Calculated properties

With r2SCAN, we obtain for monoclinic CdMgPb2Rb4 (#12) an EFG tensor eigenvalue Vzz for Rb of -2.35 ×10²¹ V/m², a rubidium electric field gradient (EFG) asymmetry parameter of 0.40, an unsigned quadrupole coupling constant (QCC) of Rb of 7.59 MHz, a highest-frequency Rb NQR line of 3.90 MHz, an EFG tensor eigenvalue Vzz for Mg of -3.73 ×10²¹ V/m² and a magnesium electric field gradient (EFG) asymmetry parameter of 0.17.

With r2SCAN, we obtain for La2Cu2AsO2S (P4mm) an interband part of Im ε(ω) at a photon energy of 0.5 eV of 12, an interband part of Im ε(ω) at a photon energy of 0.75 eV of 6.8, an interband part of Im ε(ω) at a photon energy of 1 eV of 1.5, an interband part of Im ε(ω) at a photon energy of 1.25 eV of 0.95, an interband part of Im ε(ω) at a photon energy of 1.5 eV of 2.2 and an interband part of Im ε(ω) at a photon energy of 2 eV of 0.83.

Calculations on monoclinic Ba2C5Ca2Ni3 (#12) with r2SCAN yield a minimum C–C interatomic distance of 1.29 angstrom, a nearest-neighbour bond length d(Ni–C) of 1.80 angstrom, a nearest-neighbour bond length d(Ca–C) of 2.58 angstrom and a nearest-neighbour bond length d(Ba–C) of 2.88 angstrom.

Calculations on tetragonal Hg2NaO4Os (#119) with r²SCAN+rVV10 yield an EFG tensor eigenvalue Vzz for Na of 1.39 ×10²¹ V/m², a sodium electric field gradient (EFG) asymmetry parameter of 0.00, an unsigned quadrupole coupling constant (QCC) of Na of 3.49 MHz, a highest-frequency Na NQR line of 1.74 MHz, an EFG tensor eigenvalue Vzz for O of -6.82 ×10²¹ V/m² and an oxygen electric field gradient (EFG) asymmetry parameter of 0.87.